With MS-PBEl, we obtain for Ga_In in Al₄InTe₇ (space group Pmn2₁) (1 in every 4 substituted) a theoretical largest spacing between adjacent energy levels near the Fermi level of 1.510 eV and a theoretical electronic gap between occupied and empty levels of 0.000 eV.
Calculations on Ba3Pb5 (space group Cmcm) with PBEsol yield a density of states N(E) averaged over approximately EF ± 0.4 eV of 0.491 states/eV per atom.
With PBEsol, we obtain for the (010) surface of Te (space group P212121) (8.5 Å film) an average nearest-neighbor distance of 2.787 Å, a vertical distance between the film's topmost and bottommost nuclei of 7.011 Å and a minimum interatomic distance of 2.765 Å.
With PBEsol, we obtain for NiNaO₆I (space group P312) a cell volume per atom of 12.4 Å³/atom.
Calculations on Zn₃Cu₂Hf₃ (space group P6̄2m) with HSE06 yield a density of states N(E) averaged over approximately EF ± 0.4 eV of 0.623 states/eV per atom.
Calculations on a film with its surfaces parallel to the (110) planes of Sn₂Ca₂AsP (~12 Å thick, outermost Ca replaced by Ba) with BEEF-vdW yield a density of states N(E) averaged over approximately EF ± 0.2 eV of 0.271 states/eV per atom.
With PET-OMat-S (machine-learned potential), we obtain for SnGaFeZr₆ (space group P6̄) a formation energy of -0.40 eV atom⁻¹.
With optPBE-vdW, we obtain for Mn_Pd (q = 0) in Pd₂Pt₂Fe₁₁Mn (space group Amm2) (32-site supercell) (remark: doubtful) a density of states N(E) averaged over approximately EF ± 0.4 eV of 1.237 states/eV per atom, a spin polarisation near the Fermi level of -26.75 %, a total magnetic moment per cell of 60.34 μ_B and a maximum site-projected spin moment of 3.201 μ_B.
Calculations on GaNiV (space group P6̄m2) with HSE03 yield a theoretical band gap of 0.00 eV.
Calculations on the (112̄0) surface plane of ScRbTe₂ (space group P6₃/mmc) (thickness t = 8.5 Å) with HSE06 yield a theoretical direct band gap of 2.163 eV.
Calculations on Ta_Sc (8-fold site) in Ga₂ZnAgSc₄ (space group R3̄m) (1 in every 16 substituted) with r2SCAN yield a unit cell dimension a of 4.738 Å, a c lattice constant of 23.11 Å, an average distance from the dopant site to its 8 nearest neighbors of 2.874 Å and a volume change per atom of -1.233 %.
With SevenNet-l3i5 (machine-learned potential), we obtain for MgAl2B6 (space group P6/mmm) a K0 of 175 GPa.
With HSE06, we obtain for the (001) surface of Ca2Pd6Ga (space group C2/m) (11.7 Å film) a density of states N(E) averaged over approximately EF ± 0.2 eV of 0.231 states/eV per atom.
Calculations on InKP (space group P1̄) with LDA yield a theoretical band gap of 0.48 eV.
With r2SCAN+rVV10, we obtain for Pd_Cu in CuPN₂ (space group I4̄2d) (1 in every 16 substituted) a theoretical electronic gap between occupied and empty levels of 0.604 eV.
Calculations on SnGaZnSb₃ (space group Imm2) with MS-B86bl yield a density of states N(E) averaged over approximately EF ± 0.4 eV of 0.095 states/eV per atom.
With HSE12, we obtain for the (0001) surface plane of AlP₃ (space group R3̄m) (thickness t = 9.1 Å) (remark: doubtful: it includes the strain energy of another functional's geometry) a surface energy per unit area of 0.25 J/m2.
With vdW-DF-cx, we obtain for a film with its surfaces parallel to the (101̄0) planes of Ni₅Mn (~7 Å slab cut parallel to {11-20} of the hexagonal parent structure, with Pt occupying the outermost Ni sites) a net magnetization of 0.90 Bohr magnetons per atom.
With SevenNet-0 (machine-learned potential), we obtain for W substituting for Cd in CdSe (space group Fm-3m) (1 in 16) a ΔE_sub of 1.15 eV.
Calculations on Mg_W in ε-Fe2N-type W₂C (1 in every 18 substituted) with HSE06 yield a ΔE_sub of 0.09 eV.
With r2SCAN+D3(BJ), we obtain for Ge_Si in ZnCu₂SiS₄ (space group Pc) (1 in every 4 substituted) (remark: doubtful: it includes the strain energy of another functional's geometry) a ΔE_sub of 0.99 eV.
Calculations on Cr_Au in CuAu₃ (space group Pm3̄m) (1 in every 24 substituted) with r2SCAN+rVV10 yield a density of states N(E) averaged over approximately EF ± 0.4 eV of 0.288 states/eV per atom, a spin polarisation near the Fermi level of -0.61 %, a total magnetic moment per cell of 4.098 μ_B and a maximum site-projected spin moment of 3.815 μ_B.
With PBEsol, we obtain for Se substituting for Ta in M-type GdTaO4 (space group C2/c) (1 in 4) a unit cell dimension a of 6.979 Å, a b-axis length of 11.04 Å, a c lattice constant of 5.055 Å, an average distance from the dopant site to its 4 nearest neighbors of 1.827 Å and a volume change per atom of 0.175 %.
Calculations on Ga₂Co (space group Cmcm) with PBEsol yield a cell volume per atom of 13.3 Å³/atom.